Computed values

## Mn5Si3-type Zr$_{5}$Si$_{3}$
r2SCAN meta-GGA results
shear modulus: 89 GPa
Young's modulus: 218 GPa
lab value: Young's modulus 220 GPa